DFT results

formula & space group & case & theory & average volume per atom [Å³/atom] \\
\hline
Mg6MnO8 & Fm-3m & -1% uniaxial strain along [001] & GGA-PBEsol & 9.7 \\